Simulation summary

When C4 Hf2 Sc3 Ti1 (space group C2/m) is calculated with r2SCAN, the bulk modulus B is 125 GPa.